[DFT-LDA] Al3B2P3As2 [R3m]: volume per atom = 17.4 A^3/atom
[DFT (PBEsol)] Ge4Si [C2/m]: formation energy from the elements = 0.01 eV atom⁻¹
[HISS] CdS3Sn [Pnma]: calculated VBM–CBM gap = 1.09 eV
[MACE-MPA-0+D3(BJ) (machine-learned potential)] Br6GeLi2Sn [R3] (remark: without LO-TO splitting): highest Γ-point phonon frequency = 257 cm^-1
[PET-OMAD-S (machine-learned potential)] BLiN2Na2 [I4/mmm] (remark: without LO-TO splitting): highest Γ-point phonon frequency = 1674 cm^-1
[BEEF-vdW] WC-type SeZr [P-6m2]: volume per atom = 20.4 A^3/atom
[HSE06 hybrid DFT] AgAlGeSSe3 [P1]: calculated VBM–CBM gap = 2.56 eV
[DFT (PBEsol)] La6MnN2Zn [I4/mmm]: minimum optical phonon frequency ω_min at the Γ point (imaginary modes negative) = 39.59 cm^-1
[DFT (PBEsol)] Al3GaN4 [P3m1], at 5 GPa: volume per atom = 10.4 A^3/atom
[HSE06 hybrid DFT] niobium subcarbide [P-3m1], +1.6% biaxial strain in the (10-10) plane: minimum optical phonon frequency ω_min at the Γ point (imaginary modes negative) = 150.1 cm^-1
[WC] Pd3Pt [I4/mmm]: formation energy from the elements = -0.01 eV atom⁻¹
[MACE-MPA-0 (machine-learned potential)] CScZr3 [Pm-3m]: formation energy from the elements = -0.27 eV atom⁻¹
[DFT (PBEsol)] RuPdGe2 [P4/mmm]: minimum optical phonon frequency ω_min at the Γ point (imaginary modes negative) = 69.47 cm^-1
[HSE12] Nb2RhV [P4/mmm]: electronic density of states near the Fermi level (within about 0.2 eV) = 0.555 states/eV per atom, average Fermi velocity = 4.004 10⁵ m/s
[HSE06 hybrid DFT] In3BiTa4O16 [P1]: bulk modulus = 163 GPa
[DFT-LDA] Rh3Ru [I4/mmm] (remark: without LO-TO splitting): highest Γ-point phonon frequency = 229 cm^-1